Calculated properties

aqueous conversion of [TaO(H3SiO4)(OH)3(H2O)]⁻ (distorted octahedral, singlet, ligand bound by 1 O, protonated at O ×3) to [Ta(H3SiO4)(OH)5]⁻ (octahedral, singlet, ligand bound by 1 O, protonated at O ×3), balanced by liquid water; ligand, in any protonation state: silicate by r²SCAN-D4/SMD//B3LYP-D4 with no outer waters (remark: not checked against measurements) → ΔG⦵ at 25 °C -6.6 kJ/mol
aqueous conversion of [Fe(C2H4NO2)(OH)(H2O)3]⁺ (octahedral, sextet, ligand bound by 1 amine N and 1 carboxyl O) to [Fe(C2H4NO2)(OH)(H2O)2]⁺ (square pyramidal, sextet, ligand bound by 1 amine N and 1 carboxyl O), balanced by liquid water; ligand, in any protonation state: glycinate by PBE0-D3(BJ)/SMD//B3LYP-D4 with no outer waters (remark: not checked against measurements) → ΔG⦵ at 25 °C 11.5 kJ/mol
aqueous conversion of [RuF2(H2O)4]²⁺ (octahedral, triplet) to [RuF2(H2O)4]²⁺ (octahedral, singlet) by ωB97M-V/SMD//B3LYP-D4 with no outer waters (remark: not checked against measurements) → ΔG⦵ at 25 °C 91.9 kJ/mol
aqueous conversion of [Sc(NH3)(H2O)7]³⁺ (square antiprismatic, singlet) to [Sc(NH3)(H2O)5]³⁺ (octahedral, singlet), water gained or lost referenced to the liquid by ωB97M-V/SMD//B3LYP-D4 with no outer waters (remark: not checked against measurements) → ΔG⦵ at 25 °C -7.4 kJ/mol
aqueous conversion of [VO(H3SiO4)(OH)2] (tetrahedral, singlet, ligand bound by 1 O, protonated at O ×3) to [VO2(H3SiO4)(H2O)3] (octahedral, singlet, ligand bound by 1 O, protonated at O ×3), balanced by liquid water; ligand, in any protonation state: silicate by PBE0-D3(BJ)/SMD//B3LYP-D4 with no outer waters (remark: not checked against measurements) → ΔG⦵ at 25 °C 46.5 kJ/mol
aqueous conversion of [TiO(NO3)(OH)(H2O)3] (octahedral, singlet, ligand bound by 1 O) to [Ti(NO3)(OH)3(H2O)2] (octahedral, singlet, ligand bound by 1 O), balanced by liquid water; ligand, in any protonation state: nitrate by ωB97M-V/SMD//B3LYP-D4 with 12 explicit outer waters and a learned potential's vibrations (remark: not checked against measurements; unsure by about 10 kJ/mol) → ΔG⦵ at 25 °C 4.0 kJ/mol
aqueous conversion of [Co(C2H2N3)(H2O)5]⁺ (octahedral, quartet, ligand bound by 1 ring N) to [Co(C2H3N3)(OH)(H2O)3]⁺ (trigonal bipyramidal, quartet, ligand bound by 1 ring N, protonated at ring N), balanced by liquid water; ligand, in any protonation state: 1,2,4-triazole by r²SCAN-D4/SMD//B3LYP-D4 with no outer waters (remark: not checked against measurements) → ΔG⦵ at 25 °C 16.6 kJ/mol
aqueous conversion of [Ba(C2H6O7P2)(H2O)6] (distorted capped square antiprismatic, singlet, ligand bound by 1 alcohol OH and 2 phosphoryl O, protonated at coordinated alcohol O and phosphoryl O ×2) to [Ba(C2H6O7P2)(H2O)5] (dodecahedral, singlet, ligand bound by 1 alcohol OH and 2 phosphoryl O, protonated at coordinated alcohol O and phosphoryl O ×2), balanced by liquid water; ligand, in any protonation state: 1-hydroxyethane-1,1-diphosphonate by r²SCAN-D4/SMD//B3LYP-D4 with no outer waters (remark: not checked against measurements) → ΔG⦵ at 25 °C 0.1 kJ/mol
the aqueous conversion of [Sc(C2H5O7P2)(OH)(H2O)3]⁻ (distorted octahedral, singlet, ligand bound by 2 phosphoryl O, protonated at alcohol O and phosphoryl O) to [Sc(C2H5O7P2)(OH)(H2O)2]⁻ (octahedral, singlet, ligand bound by 3 phosphoryl O, protonated at alcohol O and phosphoryl O), balanced by liquid water; ligand, in any protonation state: 1-hydroxyethane-1,1-diphosphonate by LC-ωPBE-D3(BJ)/SMD//B3LYP-D4 with no outer waters (remark: not checked against measurements) → ΔG⦵ at 25 °C 8.4 kJ/mol
the aqueous conversion of [RuO(O2)(OH)3]⁻ (trigonal bipyramidal, triplet, ligand bound by 1 O) to [RuO2(HO2)(OH)2]⁻ (trigonal bipyramidal, singlet, ligand bound by 1 O, protonated at O), balanced by liquid water; ligand, in any protonation state: peroxide by PBE0-D3(BJ)/SMD//B3LYP-D4 with no outer waters (remark: not checked against measurements; a ligand is largely a radical, so the oxidation state is only formal) → ΔG⦵ at 25 °C 32.8 kJ/mol
aqueous conversion of [WO2F2(OH)(H2O)]⁻ (distorted octahedral, singlet) to [WO2F2(OH)]⁻ (trigonal bipyramidal, singlet), water gained or lost referenced to the liquid by ωB97M-V/SMD//B3LYP-D4 with no outer waters (remark: not checked against measurements) → ΔG⦵ at 25 °C 4.6 kJ/mol
aqueous conversion of [Zn(C2H2O2S)(H2O)4] (octahedral, singlet, ligand bound by 1 carboxyl O and 1 thiol S) to [Zn(C2H2O2S)(H2O)3] (trigonal bipyramidal, singlet, ligand bound by 1 carboxyl O and 1 thiol S), balanced by liquid water; ligand, in any protonation state: thioglycolate by ωB97M-V/SMD//B3LYP-D4 with 12 explicit outer waters and a learned potential's vibrations (remark: not checked against measurements; unsure by about 10 kJ/mol) → ΔG⦵ at 25 °C 0.0 kJ/mol
the aqueous conversion of [Al(C2H4NO2)(OH)(H2O)3]⁺ (octahedral, singlet, ligand bound by 1 amine N and 1 carboxyl O) to [Al(C2H5NO2)(OH)2(H2O)3]⁺ (octahedral, singlet, ligand bound by 1 carboxyl O, protonated at amine N), balanced by liquid water; ligand, in any protonation state: glycinate by LC-ωPBE-D3(BJ)/SMD//B3LYP-D4 with no outer waters (remark: not checked against measurements) → ΔG⦵ at 25 °C 27.9 kJ/mol
aqueous conversion of C6H7O7⁻ (singlet, protonated at alcohol O and carboxyl O ×2) to C6H7O7⁻ (singlet, closed by a hydrogen bond from an acidic OH to another of its oxygens, protonated at alcohol O and carboxyl O ×2), ligand, in any protonation state: citrate by ωB97M-V/SMD//B3LYP-D4 with 12 explicit outer waters and a learned potential's vibrations (remark: not checked against measurements; unsure by about 10 kJ/mol) → ΔG⦵ at 25 °C 0.0 kJ/mol
aqueous conversion of [Hg(C3H4N2)(H2O)5]²⁺ (distorted octahedral, singlet, ligand bound by 1 ring N, protonated at ring N) to [Hg(C3H4N2)(H2O)2]²⁺ (T-shaped, singlet, ligand bound by 1 ring N, protonated at ring N), balanced by liquid water; ligand, in any protonation state: imidazole by r²SCAN-D4/SMD//B3LYP-D4 with no outer waters (remark: not checked against measurements) → ΔG⦵ at 25 °C 9.4 kJ/mol
aqueous conversion of [Ni(C4H3O6)(H2O)3]⁻ (octahedral, triplet, ligand bound by 1 alcohol O and 2 carboxyl O, protonated at alcohol O) to [Ni(C4H4O6)(OH)(H2O)2]⁻ (octahedral, triplet, ligand bound by 1 alcohol OH and 2 carboxyl O, protonated at alcohol O and coordinated alcohol O), balanced by liquid water; ligand, in any protonation state: L-tartrate by LC-ωPBE-D3(BJ)/SMD//B3LYP-D4 with no outer waters (remark: not checked against measurements) → ΔG⦵ at 25 °C 7.8 kJ/mol
aqueous conversion of [Ca(HO2)(H2O)6]⁺ (distorted dodecahedral, singlet, ligand bound by 1 O and 1 OH, protonated at coordinated O) to [Ca(HO2)(H2O)5]⁺ (pentagonal bipyramidal, singlet, ligand bound by 1 O and 1 OH, protonated at coordinated O), balanced by liquid water; ligand, in any protonation state: peroxide by ωB97M-V/SMD//B3LYP-D4 with no outer waters (remark: not checked against measurements) → ΔG⦵ at 25 °C -5.2 kJ/mol
aqueous conversion of [Mn(C2H7NO)(H2O)4]²⁺ (octahedral, sextet, ligand bound by 1 alcohol OH and 1 amine N, protonated at coordinated alcohol O) to [Mn(C2H7NO)(H2O)5]²⁺ (octahedral, sextet, ligand bound by 1 amine N, protonated at alcohol O), balanced by liquid water; ligand, in any protonation state: ethanolamine by PBE0-D3(BJ)/SMD//B3LYP-D4 with no outer waters (remark: not checked against measurements) → ΔG⦵ at 25 °C 14.4 kJ/mol
aqueous conversion of [As(HPO4)(OH)4]⁻ (trigonal bipyramidal, singlet, ligand bound by 1 phosphoryl O, protonated at phosphoryl O) to [AsO(HPO4)(OH)2]⁻ (tetrahedral, singlet, ligand bound by 1 phosphoryl O, protonated at phosphoryl O), balanced by liquid water; ligand, in any protonation state: phosphate by ωB97M-V/SMD//B3LYP-D4 with 12 explicit outer waters and a learned potential's vibrations (remark: not checked against measurements; unsure by about 10 kJ/mol) → ΔG⦵ at 25 °C 1.0 kJ/mol
the aqueous conversion of [Cu(H2PO4)2(H2O)4] (octahedral, doublet, ligand bound by 2 phosphoryl O, protonated at phosphoryl O ×4) to [Cu(H2PO4)2(H2O)3] (square pyramidal, doublet, ligand bound by 2 phosphoryl O, protonated at phosphoryl O ×4), balanced by liquid water; ligand, in any protonation state: phosphate by r²SCAN-D4/SMD//B3LYP-D4 with no outer waters (remark: not checked against measurements) → ΔG⦵ at 25 °C -3.4 kJ/mol
aqueous conversion of [Hg(NH3)2(H2O)3]²⁺ (trigonal bipyramidal, singlet) to [Hg(NH3)2(H2O)]²⁺ (T-shaped, singlet), water gained or lost referenced to the liquid by r²SCAN-D4/SMD//B3LYP-D4 with no outer waters (remark: not checked against measurements) → ΔG⦵ at 25 °C -2.9 kJ/mol
aqueous conversion of [Ru(C6H5O2)(H2O)4]²⁺ (octahedral, doublet, ligand bound by 1 phenolic O and 1 phenolic OH, protonated at coordinated phenolic O) to [Ru(C6H6O2)(OH)(H2O)4]²⁺ (octahedral, doublet, ligand bound by 1 phenolic OH, protonated at coordinated phenolic O and phenolic O), balanced by liquid water; ligand, in any protonation state: catecholate by ωB97M-V/SMD//B3LYP-D4 with no outer waters (remark: not checked against measurements) → ΔG⦵ at 25 °C 38.8 kJ/mol
aqueous conversion of [Cu(C2H3O2)(H2O)] (linear, singlet, ligand bound by 1 carboxyl O) to [Cu(C2H3O2)(H2O)3] (tetrahedral, singlet, ligand bound by 1 carboxyl O), balanced by liquid water; ligand, in any protonation state: acetate by LC-ωPBE-D3(BJ)/SMD//B3LYP-D4 with no outer waters (remark: not checked against measurements) → ΔG⦵ at 25 °C 34.8 kJ/mol
aqueous conversion of [Ce(O2)(H2O)6]²⁺ (distorted dodecahedral, singlet, ligand bound by 2 O) to [Ce(O2)(H2O)7]²⁺ (tricapped trigonal prismatic, singlet, ligand bound by 2 O), balanced by liquid water; ligand, in any protonation state: peroxide by ωB97M-V/SMD//B3LYP-D4 with no outer waters (remark: not checked against measurements; a structure keeps a stray imaginary mode) → ΔG⦵ at 25 °C 4.0 kJ/mol
aqueous conversion of [MoO2(H3SiO4)2(OH)]⁻ (trigonal bipyramidal, singlet, ligand bound by 2 O, protonated at O ×6) to [MoO2(H2SiO4)(H3SiO4)]⁻ (trigonal bipyramidal, singlet, ligand bound by 3 O, protonated at O ×5), balanced by liquid water; ligand, in any protonation state: silicate by r²SCAN-D4/SMD//B3LYP-D4 with no outer waters (remark: not checked against measurements) → ΔG⦵ at 25 °C -3.0 kJ/mol
aqueous conversion of [Ru(OH)3(H2O)3]⁺ (octahedral, triplet) to [Ru(OH)3(H2O)2]⁺ (trigonal bipyramidal, singlet), water gained or lost referenced to the liquid by r²SCAN-D4/SMD//B3LYP-D4 with no outer waters (remark: not checked against measurements) → ΔG⦵ at 25 °C 5.4 kJ/mol
aqueous conversion of [Mn(C2H4O7P2)(H2O)4]²⁻ (octahedral, sextet, ligand bound by 2 phosphoryl O, protonated at alcohol O) to [Mn(C2H5O7P2)(OH)(H2O)2]²⁻ (trigonal bipyramidal, sextet, ligand bound by 2 phosphoryl O, protonated at alcohol O and phosphoryl O), balanced by liquid water; ligand, in any protonation state: 1-hydroxyethane-1,1-diphosphonate by r²SCAN-D4/SMD//B3LYP-D4 with no outer waters (remark: not checked against measurements) → ΔG⦵ at 25 °C 10.2 kJ/mol
aqueous conversion of [Mg(HO2)(OH)(H2O)3] (trigonal bipyramidal, singlet, ligand bound by 1 O, protonated at O) to [Mg(HO2)(OH)(H2O)2] (trigonal bipyramidal, singlet, ligand bound by 1 O and 1 OH, protonated at coordinated O), balanced by liquid water; ligand, in any protonation state: peroxide by r²SCAN-D4/SMD//B3LYP-D4 with no outer waters (remark: not checked against measurements) → ΔG⦵ at 25 °C 4.2 kJ/mol
aqueous conversion of [Cu(SO4)(H2O)3]⁻ (roughly tetrahedral, singlet, ligand bound by 1 sulfuryl O) to [Cu(SO4)(H2O)2]⁻ (T-shaped, singlet, ligand bound by 1 sulfuryl O), balanced by liquid water; ligand, in any protonation state: sulfate by LC-ωPBE-D3(BJ)/SMD//B3LYP-D4 with no outer waters (remark: not checked against measurements) → ΔG⦵ at 25 °C -7.7 kJ/mol
aqueous conversion of [Ce(HO2)(OH)(H2O)5]⁺ (distorted dodecahedral, doublet, ligand bound by 1 O and 1 OH, protonated at coordinated O) to [Ce(HO2)(OH)(H2O)3]⁺ (trigonal prismatic, doublet, ligand bound by 1 O and 1 OH, protonated at coordinated O), balanced by liquid water; ligand, in any protonation state: peroxide by ωB97M-V/SMD//B3LYP-D4 with no outer waters (remark: not checked against measurements) → ΔG⦵ at 25 °C 1.7 kJ/mol
aqueous conversion of [MoO2(C9H6NO)(OH)(H2O)] (distorted octahedral, singlet, ligand bound by 1 phenolic O and 1 ring N) to [MoO3(C9H7NO)] (tetrahedral, singlet, ligand bound by 1 phenolic O, protonated at ring N), balanced by liquid water; ligand, in any protonation state: 8-hydroxyquinolinate by ωB97M-V/SMD//B3LYP-D4 with no outer waters (remark: not checked against measurements) → ΔG⦵ at 25 °C 18.5 kJ/mol
aqueous conversion of [In(C2H7NO)(OH)(H2O)3]²⁺ (distorted octahedral, singlet, ligand bound by 1 alcohol OH and 1 amine N, protonated at coordinated alcohol O) to [In(C2H8NO)(OH)2(H2O)3]²⁺ (octahedral, singlet, ligand bound by 1 alcohol OH, protonated at amine N and coordinated alcohol O), balanced by liquid water; ligand, in any protonation state: ethanolamine by r²SCAN-D4/SMD//B3LYP-D4 with no outer waters (remark: not checked against measurements) → ΔG⦵ at 25 °C 3.1 kJ/mol